compound	symmetry	case	method	result
Ba6Te2Se3S	#12	p-type carriers	r2SCAN + spin-orbit coupling	maximum PF/τ at 300 K with a Seebeck coefficient of at least 100 μV/K in magnitude 5.6 ×10¹⁰ W/(m K² s)
MnFe3O5	#63	600 K	r2SCAN+U	median mean free path (MFP) of heat-conducting phonons 5.4 nm; median group velocity vg of the heat carriers 3.3 km/s; median phonon lifetime (heat-carrying modes) 1.5 ps